Within PET-OMat-S (machine-learned potential), cesium hexafluoroplatinate(IV) (Fm$\bar{3}$m) is found to have a cell volume per atom of 22.0 Å^3/atom.